Calculated properties

transition-state theory on HSE06-D3(BJ)//r2SCAN+rVV10 run on amorphous SiO2 with 4.1 OH per nm², carrying the product of O-H* + Mo(MeCp)(CO)2(NO) → O-Mo(CO)2(NO)* + MeCpH, reaction Mo(CO)2(NO)* + H2 → Mo(CO)(NO)(H2)* + CO, supercell area 1.45 nm², p_gas = 10 Pa (remark: not checked against measurements; one patch of a glass that a learned potential made; the saddle may be that of another motion; the slab has a lower form) finished: log10 of the net rate per site in s⁻¹, ignoring competing reactions (150 °C) = -11.6, log10 of the net rate per site in s⁻¹, ignoring competing reactions (250 °C) = -8.7, log10 of the net rate per site in s⁻¹, ignoring competing reactions (350 °C) = -6.8, log10 of the net rate per site in s⁻¹, ignoring competing reactions (450 °C) = -5.4
optB88-vdW//r2SCAN+rVV10 run on bare W(110) surface, reaction [C4H9S]* + Mo(PhEt)2 → [C4H9S]Mo(PhEt)* + PhEt (Mo(PhEt)2 = bis(ethylbenzene)molybdenum) at a full inhibitor layer of butanethiol (bound by BuSH → C4H9S* + ½ H2; 6.1 per nm²), less one molecule per cell,, 1.48 nm² surface unit cell (remark: not checked against measurements; a structure isn't fully relaxed; from a constrained structure, not a true saddle; the reference layer relaxed to a lower form) finished: transition-state energy (relative to the separated reactants) = 4.95 eV
transition-state theory on optB88-vdW//r2SCAN+rVV10 run on amorphous HfO₂ with 6.7 OH/nm², methoxo(methyl)bis(methylcyclopentadienyl)hafnium adsorbed on a full inhibitor layer of ethanol (bound by EtOH + OH* → C2H5O* + H2O; 5.9 per nm²), less one molecule per cell,, supercell area 1.19 nm², p_gas = 10 Pa (remark: not checked against measurements; one patch of a glass that a learned potential made; with estimated vibrations) finished: log10 of the equilibrium fractional coverage by the intact molecule, ignoring reactions (250 °C) = -3.9
rev-vdW-DF2//r2SCAN+rVV10 run on bare Cu(111) surface, reaction [C8H20NSi]* + Ru(EtCp)2 → EtCp* + [C8H20NSi]Ru(EtCp)* (Ru(EtCp)2 = bis(ethylcyclopentadienyl)ruthenium) at a full inhibitor layer of butyl(dimethylamino)dimethylsilane (bound by SiMe2(nBu)(NMe2) → SiC8H20N* + ½ H2; 1.3 per nm²), 1.48 nm² surface unit cell (remark: not checked against measurements; an unconfirmed saddle) finished: transition-state energy (relative to the separated reactants) = 2.03 eV, activation barrier (from the adsorbed state) = 2.81 eV
transition-state theory on rev-vdW-DF2//r2SCAN+rVV10 run on amorphous Si₃N₄ with 4.3×10¹⁴ cm⁻² NH₂ and 4.3×10¹⁴ cm⁻² NH, reaction N-H* + HfCl4 → N-HfCl3* + HCl at a full inhibitor layer of (3-aminopropyl)triethoxysilane (bound by APTES → SiC9H22NO3* + H*; 1.7 per nm²), supercell area 1.16 nm², p_gas = 10 Pa (remark: not checked against measurements; its edge-sharing tetrahedra may be unusually reactive; one patch of a glass that a learned potential made; other bonds change too; the reference layer relaxed to a lower form; the slab has a lower form; with estimated vibrations) finished: log10 of the net rate per site in s⁻¹, ignoring competing reactions (150 °C) = -4.3, log10 of the net rate per site in s⁻¹, ignoring competing reactions (250 °C) = -0.7, log10 of the net rate per site in s⁻¹, ignoring competing reactions (350 °C) = 1.4
transition-state theory on HSE06-D3(BJ)//r2SCAN+rVV10 run on amorphous TiO₂ with 4.1 OH/nm², bis(acetylacetonato)dicarbonylruthenium adsorbed, 1.46 nm² surface unit cell (remark: not checked against measurements; a lower, reacted state exists; one patch of a glass that a learned potential made) finished: Arrhenius activation energy of molecular desorption (250 °C) = 1.35 eV, log10 of the rate constant of molecular desorption in s⁻¹ (150 °C) = 4.2, log10 of the rate constant of molecular desorption in s⁻¹ (250 °C) = 7.3, log10 of the rate constant of molecular desorption in s⁻¹ (350 °C) = 9.4, log10 of the rate constant of molecular desorption in s⁻¹ (450 °C) = 10.8
transition-state theory on rev-vdW-DF2//r2SCAN+rVV10 run on bare Ir(111), MoO2Cl2 adsorbed on a full inhibitor layer of (dimethylamino)trimethylsilane (bound by SiMe3(NMe2) → SiC5H14N* + ½ H2; 1.9 per nm²), 1.59 nm² cell (remark: not checked against measurements; with estimated vibrations) finished: log10 of the rate constant of molecular desorption in s⁻¹ (250 °C) = 12.9
optB88-vdW//r2SCAN+rVV10 run on disordered RuO2 layer on Ru(0001), with 3.8 OH per nm² (a model of ruthenium's native oxide), carrying the product of O-H* + MoF6 → O-MoF5* + HF, reaction MoF5* + H2 → MoHF4* + HF, 1.57 nm² surface unit cell (remark: not checked against measurements; its electronic state is in doubt; one patch of a glass that a learned potential made; the precursor's own reaction is doubtful; the product isn't quite the equation's) finished: reaction energy (from the separated reactants to the adsorbed products) = 1.15 eV, reaction energy (from the separated reactants to the separated products) = 1.24 eV
ωB97M-V//r2SCAN+rVV10 run on amorphous Al₂O₃ (7.2 OH per nm²) after chemisorption of Mo(PhEt)2 as O-Mo(PhEt)(PhEt·H)* at O-H* sites, with no ligand released, reaction Mo(PhEt)(PhEt·H)* + H2 → Mo(PhEt·H)(H2)* + PhEt, 2.22 nm² surface unit cell (remark: not checked against measurements; one patch of a glass that a learned potential made; the slab has a lower form) finished: reaction energy (from the separated reactants to the separated products) = 2.27 eV
RPBE//r2SCAN+rVV10 run on bare Ru(0001), reaction Ir(MeCp)(chd) → C12H14Ir* + H* (by C-H scission; Ir(MeCp)(chd) = (1,3-cyclohexadiene)(methylcyclopentadienyl)iridium), 1.01 nm² cell (remark: r2SCAN+rVV10 missed its lab check on barriers; a higher saddle may lie on the way; crowded by its periodic images) finished: transition-state energy (relative to the separated reactants) = 0.63 eV
transition-state theory on optB88-vdW//r2SCAN+rVV10 run on Si0.5Ge0.5(100)-(2×1), with one Cl on each dimer atom, SiH3Cl adsorbed, 1.22 nm² cell, gas at 10 Pa (remark: not checked against measurements; one random arrangement of the alloy) finished: log10 of the equilibrium fractional coverage by the intact molecule, ignoring reactions (250 °C) = -8.7
rev-vdW-DF2//r2SCAN+rVV10 run on wurtzite CoO(0001) with 5.7 bridging OH per nm² (a model of native cobalt oxide), reaction Ru(PhEt)(Et-chd) → C16H21Ru* + H* (by C-H scission, and then H2O leaves to the gas, taking the surface's OH with it; Ru(PhEt)(Et-chd) = (1-ethyl-1,4-cyclohexadiene)(ethylbenzene)ruthenium), 1.40 nm² surface unit cell (remark: r2SCAN+rVV10 missed its lab check on barriers; a lower path may exist; crowded by its periodic images; this method nearly closes the oxide's gap) finished: activation barrier (from the adsorbed state) = 1.24 eV
transition-state theory on optB88-vdW//r2SCAN+rVV10 run on pristine TiN(100), reaction Ru(tmm)(CO)3 → Ru(tmm)(CO)2* + CO* (Ru(tmm)(CO)3 = tricarbonyl(trimethylenemethane)ruthenium) at a full inhibitor layer of (dimethylamino)dimethyl(octyl)silane (bound by SiMe2(nOct)(NMe2) → SiC12H28N* + ½ H2; 1.1 per nm²), supercell area 1.78 nm², p_gas = 10 Pa (remark: not checked against measurements; from a constrained structure, not a true saddle; other bonds change too; the top may be a constrained point on the way into the layer; with estimated vibrations) finished: Arrhenius activation energy of the reaction from the adsorbed state (250 °C) = 0.93 eV, log10 of the rate constant of the reaction from the adsorbed state in s⁻¹ (250 °C) = 2.4, log10 of the reverse rate constant in s⁻¹ (250 °C) = 2.1, log10 of the forward rate per site in s⁻¹, ignoring the reverse reaction (250 °C) = -5.6
optB88-vdW//r2SCAN+rVV10 run on bare cubic TaN(100), distorted, reaction SiMe3(NMe2) → C5H14NSi* + H* (by C-H scission, on the surface's metal atoms; SiMe3(NMe2) = (dimethylamino)trimethylsilane), 1.54 nm² surface unit cell (remark: r2SCAN+rVV10 missed its lab check on barriers; a structure isn't fully relaxed; its electronic state is in doubt; the ideal slab's distortion is peculiar to this cell) finished: activation barrier (from the adsorbed state) = 0.75 eV, transition-state energy (relative to the separated reactants) = -0.49 eV
optB88-vdW//r2SCAN+rVV10 run on Si(100)-(2×1), with one H on each dimer atom, tetraisopropoxohafnium adsorbed, 2.36 nm² cell (remark: not checked against measurements) finished: molecular adsorption energy (negative if bound) = -1.04 eV
r2SCAN+rVV10 run on bare Co(0001) surface, bis(ethylcyclopentadienyl)ruthenium adsorbed on a full inhibitor layer of butylphosphonic acid (bound by BuPO3H2 → PC4H10O3* + ½ H2; 5.4 per nm²), less one molecule per cell,, 1.47 nm² surface unit cell finished: shortest distance from the molecule's H to an inhibitor's H = 2.21 Å, height of the precursor's Ru above the undisturbed layer's top heavy atom = 2.6 Å, net Bader charge of the adsorbed molecule = 0.01 e
transition-state theory on optB88-vdW//r2SCAN+rVV10 run on bare Mo(110) surface, reaction [C4H9S]* + Al(iBu)3 → iBu* + [C4H9S]Al(iBu)2 (Al(iBu)3 = triisobutylaluminium) at a full inhibitor layer of butanethiol (bound by BuSH → C4H9S* + ½ H2; 5.9 per nm²), less one molecule per cell,, supercell area 1.54 nm², p_gas = 10 Pa (remark: not checked against measurements; a structure isn't fully relaxed; from a constrained structure, not a true saddle; the final products' energy is unknown; with estimated vibrations) finished: log10 of the net rate per site in s⁻¹, ignoring competing reactions (150 °C) = -44.8, log10 of the net rate per site in s⁻¹, ignoring competing reactions (250 °C) = -37.0, log10 of the net rate per site in s⁻¹, ignoring competing reactions (350 °C) = -31.6
transition-state theory on rev-vdW-DF2//r2SCAN+rVV10 run on Cu₂O(100) model of the Cu native oxide, with 5.6 bridging OH sites per nm², reaction O-[C6H11]* + HfCl4 → O-HfCl3* + [C6H11]Cl at a full inhibitor layer of 3-hexyne (bound by hexyne + H* → C6H11*; 2.8 per nm²), supercell area 1.43 nm², p_gas = 10 Pa (remark: not checked against measurements; a higher saddle may lie on the way; an unconfirmed saddle; with estimated vibrations) finished: log10 of the rate constant of the reaction from the adsorbed state in s⁻¹ (250 °C) = -15.7